Simulation summary

- In<sub>3</sub>IrLa<sub>6</sub> (Pnnm), 193Ir Mössbauer spectrum: DFT-r2SCAN Ir isomer shift δ (vs. Ir metal) 2.76 mm/s
- GdCrIrO6 (P-31c), 193Ir Mössbauer spectrum: DFT-r2SCAN Ir isomer shift δ (vs. Ir metal) 0.43 mm/s
- IrCa<sub>2</sub>Sb<sub>2</sub> (C2/m), 193Ir Mössbauer spectrum: r2SCAN+rVV10 Ir isomer shift δ (vs. Ir metal) -0.32 mm/s
- IrNbTa<sub>14</sub> (Cmmm), 193Ir Mössbauer spectrum: DFT-r2SCAN Ir isomer shift δ (vs. Ir metal) 1.20 mm/s